Calculated properties

* Sc4RhAg2In (space group R-3m): r2SCAN unscreened plasma energy of free electrons 4.04 eV, least unscreened plasma energy over polarisations 3.52 eV, lowest plasmon 12.05 eV, plasmonic quality −ε1/ε2 at 633 nm 0.04, sunlight absorbed by an opaque piece 44 %, daylight through a 10 nm film 38 %
* Zr₆NiAu₂ (space group P-62m, No. 189): r2SCAN unscreened plasma energy of free electrons 2.98 eV, least unscreened plasma energy over polarisations 2.23 eV, lowest plasmon 14.88 eV, plasmonic quality −ε1/ε2 at 633 nm 0.03, sunlight absorbed by an opaque piece 39 %, daylight through a 10 nm film 21 %
* MgCuSn (space group P-62m, No. 189): r2SCAN unscreened plasma energy of free electrons 6.21 eV, least unscreened plasma energy over polarisations 4.92 eV, lowest plasmon 13.48 eV, plasmonic quality −ε1/ε2 at 633 nm 0.23, sunlight absorbed by an opaque piece 28 %, daylight through a 10 nm film 16 %
* Ta₇Mo (space group C2/m, No. 12): r2SCAN unscreened plasma energy of free electrons 6.58 eV, least unscreened plasma energy over polarisations 5.70 eV, plasmonic quality −ε1/ε2 at 633 nm 0.10, sunlight absorbed by an opaque piece 34 %, daylight through a 10 nm film 31 %, mean interband ε2 from 800 to 2500 nm 33
* Mg₄GaSn₄ (space group I4/mmm, No. 139): r2SCAN unscreened plasma energy of free electrons 6.57 eV, least unscreened plasma energy over polarisations 6.13 eV, lowest plasmon 13.10 eV, plasmonic quality −ε1/ε2 at 633 nm 1.2, sunlight absorbed by an opaque piece 17 %, daylight through a 10 nm film 12 %
* La2YZrP4 (space group P2/m): r2SCAN unscreened plasma energy of free electrons 3.68 eV, least unscreened plasma energy over polarisations 3.60 eV, lowest plasmon 0.98 eV, width of clear window above plasmon 0.14 eV, sunlight absorbed by an opaque piece 62 %, daylight through a 10 nm film 37 %
* Y5Mg4Al (space group P4/mmm): r2SCAN unscreened plasma energy of free electrons 2.77 eV, least unscreened plasma energy over polarisations 2.37 eV, lowest plasmon 11.91 eV, plasmonic quality −ε1/ε2 at 633 nm 0.12, sunlight absorbed by an opaque piece 44 %, daylight through a 10 nm film 27 %
* Ni5Zn3 (space group Cmmm): r2SCAN unscreened plasma energy of free electrons 4.49 eV, least unscreened plasma energy over polarisations 3.99 eV, lowest plasmon 11.36 eV, plasmonic quality −ε1/ε2 at 633 nm 0.54, sunlight absorbed by an opaque piece 34 %, daylight through a 10 nm film 27 %